crystal & symmetry & system & theory & remark & width-normalised ballistic conductance for a chemical potential shift of -0.2 eV [G₀/nm] & width-normalised ballistic conductance for a chemical potential shift of -0.1 eV [G₀/nm] & width-normalised ballistic conductance for a chemical potential shift of +0.1 eV [G₀/nm] & width-normalised ballistic conductance for a chemical potential shift of +0.2 eV [G₀/nm] \\
\hline
tetragonal copper dialuminide & No. 140 & freestanding 1.12-nm-thick (101)-oriented thin film, 18-atomic-layer slab, both surfaces Al-terminated, unrelaxed spacing of 0.34 Å to the subsurface Cu layer, ordered F adlayer (4.3 atoms/nm²) on the top surface, T = 300 K, transport along [1-1-1] & RPBE on rescaled r2SCAN geometries & not checked against measurements & 7.99 & 7.31 & 6.62 & 6.82 \\